First-principles data

compound, space group, system, method, remark, result
Si2N2O(010) [Cmc21] deposited on SiO2(101) [I-42d], -, -, r²SCAN+rVV10, -, ideal work of separation (W_sep) 3.04 J m⁻²; interface dipole barrier -0.49 eV
NaSr3IrO6, R-3c, -, r2SCAN, -, iridium electric field gradient (Vzz) 23.6 ×10²¹ V/m²; iridium electric field gradient (EFG) asymmetry parameter 0.13; abs(CQ) for Ir 465 MHz; highest ν_NQR(Ir) 233 MHz
Na3VB6O13, P212121, on the r2SCAN structure, G0W0@HSE06, -, theoretical Eg^dir 6.80 eV
GeSi2O6, C2/c, at 600 K, r2SCAN, -, median heat-carrier MFP 4.1 nm; median group velocity of heat-carrying phonons 3.0 km/s; τ_median of heat-conducting phonons 1.2 ps
ML MoTe2–a-NbO1.52N0.65 interface, -, -, r2SCAN, a learned potential made the glass; this method failed its lab check, density of the dielectric 4.310 g/cm^3; optical dielectric constant of the insulator 5.610
Co(CO3)(O2), P1, -, r²SCAN+U+rVV10, -, average net Bader charge per Co atom 1.46 e; average net Bader charge per C atom 2.35 e; average net Bader charge per O atom -0.76 e
MoIrZn2, P4mm, -, r2SCAN, -, iridium electric field gradient (Vzz) 0.89 ×10²¹ V/m²; iridium electric field gradient (EFG) asymmetry parameter 0.00
Pt2Ag3Zn4, C2/m, -, r2SCAN, -, platinum electric field gradient (Vzz) 6.58 ×10²¹ V/m²; platinum electric field gradient (EFG) asymmetry parameter 0.47
ZrVSi2O7, C2, -, r²SCAN+U, -, rms displacement of Si along the a axis at 298 K 0.058 Å; u_rms(Si) along b at 298 K 0.066 Å; √⟨u_c²⟩ of Si at 298 K 0.058 Å; rms displacement of O along the a axis at 298 K 0.080 Å; u_rms(O) along b at 298 K 0.091 Å; √⟨u_c²⟩ of O at 298 K 0.085 Å
AgNiAuO4, Imma, -, r²SCAN+U, -, gold electric field gradient (Vzz) -12.8 ×10²¹ V/m²; gold electric field gradient (EFG) asymmetry parameter 0.75; abs(CQ) for Au 169 MHz; highest ν_NQR(Au) 91.9 MHz
PdAuBi2, P-3m1, -, r2SCAN, -, abs(CQ) for Au 234 MHz; highest ν_NQR(Au) 117 MHz; bismuth electric field gradient (Vzz) 0.74 ×10²¹ V/m²; abs(CQ) for Bi 7.53 MHz; highest ν_NQR(Bi) 1.25 MHz
NbRuRhPt, Pmmm, -, r2SCAN, -, niobium electric field gradient (EFG) asymmetry parameter 0.32; ruthenium electric field gradient (EFG) asymmetry parameter 0.04
NiRhCu3, Cc, -, r²SCAN + spin-orbit coupling, -, magnetic anisotropy energy (MAE) 0.021 meV per magnetic atom
Gd3Au3Bi4, I-43d, -, r²SCAN+rVV10, -, abs(CQ) for Au 1.63 MHz; highest ν_NQR(Au) 0.835 MHz
KLiYF5, P21/c, electrons, HSE06 + spin-orbit coupling, -, "S (900 K, doping 1e+21 cm⁻³) -51 uV/K"
NiAs-type BaO, P63/mmc, "O monovacancy, in the growth that favours it most", r²SCAN with HSE06 band edges, further charges may be stable, "defect formation energy ΔHD,q (q = 0, EF = EV) 0.70 eV"
GeSb2Te4(0001) [R-3m]/BaSiO3(001) [P212121] junction, -, -, r²SCAN+rVV10 with HSE06 band edges, this method missed its lab check, CBM of the film relative to the substrate -4.07 eV
CrIrTe4, C2/m, -, r²SCAN+rVV10, -, abs(CQ) for Ir 95.1 MHz; highest ν_NQR(Ir) 47.7 MHz
GaAl3N4, Pmn21, -, r2SCAN, -, powder SHG coefficient 1.01 pm/V; d_max for E(2ω) ∥ E(ω) 1.60 pm/V; Miller's ratio 0.024 pm/V
InSb3S6, P21/m, -, r²SCAN + spin-orbit coupling, "The undoped crystal's own electrons and holes change the coefficient by 10 μV/K or more up to 10¹⁸ per cm³ at 900 K, and the second set's often at heavier doping and lower temperature too. Those values hang on the gap, and on giving electrons and holes the same relaxation time. r2SCAN usually makes a gap too narrow. HSE06 gives these bands a gap of 1.73 eV", intrinsic carrier concentration at 600 K 6.7e+14 cm⁻³
SrIrAl3, Imma, -, r2SCAN, -, iridium electric field gradient (Vzz) -9.71 ×10²¹ V/m²; iridium electric field gradient (EFG) asymmetry parameter 0.58; abs(CQ) for Ir 192 MHz; highest ν_NQR(Ir) 101 MHz
HfO2, Pca21, "Zr on Hf's site, in the growth that favours it most", r²SCAN with HSE06 band edges, further charges may be stable, "defect formation energy ΔHD,q (q = 0, EF = EV) 0.06 eV; defect formation energy ΔHD,q (q = -1, EF = EV) 5.58 eV; defect formation energy ΔHD,q (q = -2, EF = EV) 11.11 eV; defect formation energy ΔHD,q (q = -3, EF = EV) 16.57 eV; defect formation energy ΔHD,q (q = -4, EF = EV) 21.96 eV"
Ba4AuAsO, Cmcm, 197Au Mössbauer spectrum, r²SCAN+rVV10, -, QS(Au) 3.82 mm/s; gold electric field gradient (Vzz) 35.9 ×10²¹ V/m²; gold electric field gradient (EFG) asymmetry parameter 0.13
ThRuHg, Cmcm, -, r2SCAN, -, mercury electric field gradient (Vzz) -27.4 ×10²¹ V/m²; mercury electric field gradient (EFG) asymmetry parameter 0.09; abs(CQ) for Hg 257 MHz; highest ν_NQR(Hg) 128 MHz